DFT results

| Formula | Symmetry | Case | expt. | Method | Remark | Result |
|---|---|---|---|---|---|---|
| monoclinic InTaO4 | - | gap: G0W0, wavelength: 589, thickness: 500 | - | r2SCAN with independent particles and G0W0's gap, where absorption reaches 1 per μm | by direct transitions alone, 0.24 eV above the indirect gap | E(α = 1 μm⁻¹) 5.97 eV |
| Pd3Bi2S2 | I213 | (310) face | - | r2SCAN+rVV10 | - | surface energy σ 0.87 J/m2 |
| CdBeSe2 | I-42d | - | - | r2SCAN+rVV10 | - | atomic volume 21.9 Å^3/atom |
| ZnHfN2 | P3m1 | gold interstitial defect (Au_i) | - | r2SCAN, against HSE06's band edges | - | deepest defect level measured from the nearest band edge 0.23 eV |
| WZ InP | - | - | InP (F-43m): static permittivity 12.61 (298 K, infrared) | HSE06+D3 | - | low-frequency dielectric constant 11.1 |
| Y2OS2 | P21/c | - | - | DFT (r2SCAN) | - | ΔE_f -2.96 eV/atom |
| Li24CoNb7O32 | Cm | - | - | HSEsol | - | atomic volume 8.9 Å^3/atom |
| ordered CuIn0.5Al0.5S2 | I-4 | - | - | HSE06+D3 | - | magnetic moment 0.00 Bohr magnetons per atom |
| Ba5Sb2O2 | P4/mmm | - | - | hybrid DFT (HSE06) | - | magnetic moment 0.00 Bohr magnetons per atom |
| Sc48C24N | P-31m | spin-unpolarized | - | DFT (r2SCAN) | - | ΔE_f -0.56 eV/atom |
| ordered Cd0.2Zn0.8S | R3m | - | - | DFT (r2SCAN) | - | atomic volume 20.6 Å^3/atom |
| La2N | R-3m | (10-17) face | - | DFT-PBEsol | - | surface energy σ 0.73 J/m2 |
| Sr6Ga5N | R-3c | (10-14) face | - | RPBE | - | ΔE_ads of undissociated NH3 at the RPBE level -0.52 eV |
| CaAg | Cmcm | (010) face | - | DFT (r2SCAN) | - | r2SCAN molecular adsorption energy of H2O -0.76 eV |
| NaLaTiO4 | Cmc21 | - | - | hybrid DFT (HSE06) | - | ΔE_f -3.03 eV/atom |
| Ni4Sb3Te5 | R3 | - | - | r2SCAN+rVV10 | - | bulk modulus K 89 GPa |
| Ba2La3Ti3NbO15 | P3c1 | - | - | DFT (r2SCAN) | - | mass density 6.10 g/cm^3; ΔE vs. competing phases 7 meV atom⁻¹; cohesive energy per atom 6.79 eV/atom |
| BaCu2Ga | R-3m | (10-14) face | - | DFT-PBEsol | - | work function Φ 2.83 eV |
| PrOS | Cmce | gap: HSE06, wavelength: 589, thickness: 500 | - | r2SCAN with independent particles and HSE06's gap | - | polarization-dependent absorption edge shift 1.11 eV; abs. coeff. (589 nm) 0.00 per μm; theoretical maximum solar cell efficiency for a film 500 nm thick 2.2 %; high-frequency dielectric constant ε_∞ in the independent-particle approximation 5.20 |
| Pt7Sn | Fm-3m | (331) face | - | DFT (r2SCAN) | - | surface energy σ 1.68 J/m2 |
| PbTb2I2 | P-3m1 | - | - | r2SCAN+rVV10 | - | bulk modulus K 25 GPa |
| Ti3PtC | R-3c | - | - | DFT (r2SCAN) | - | ΔE_f -0.94 eV/atom |
| Ba3ZnTa2O9 | P-3m1 | - | - | DFT (r2SCAN) | - | elongation of the equilibrium crystal shape 1; Wulff shape flatness 1.14; proportion of the equilibrium particle surface occupied by the dominant facet type 38 %; Wulff-averaged surface energy 1.06 J/m2; E_form (5 nm NP) -2.994 eV/atom; sphericity Ψ of the equilibrium particle shape 0.96 |
| Sc4RhIn3 | P4/mmm | (110) face | - | DFT (r2SCAN) | - | surface energy σ 1.17 J/m2 |
| Sr2SBr2 | P-3m1 | - | - | an optimally tuned hybrid (PBE-based) | - | tuned SR EXX fraction 35.7 %; position variance ⟨r²⟩ − ⟨r⟩² of the tuning Wannier function 2.21 Å² |
| ordered Hf0.5Zr2Ti0.5Si2 | P4/m | (130) face | - | DFT (r2SCAN) | - | work function Φ 3.86 eV |
| Ba3Pt4Sb4 | Immm | - | - | r2SCAN+rVV10 | - | ΔE_f -0.95 eV/atom |
| Hf3SiC2 | P63/mmc | - | - | DFT (r2SCAN) | - | atomic volume 14.5 Å^3/atom |
| NbPdGe | Pnma | (210) face | - | DFT (r2SCAN) | - | surface energy σ 1.62 J/m2 |
| Ca2PuRu2 | C2/c | - | - | DFT (r2SCAN) | - | bulk modulus K 60 GPa |
| Fe4GeAs3 | Pm | (101) face | - | DFT (r2SCAN) | - | r²SCAN adsorption energy of H -0.262 eV |
| Sc3OsC4 | Immm | - | - | DFT (r2SCAN) | - | shear modulus G 128 GPa; elastic modulus 318 GPa |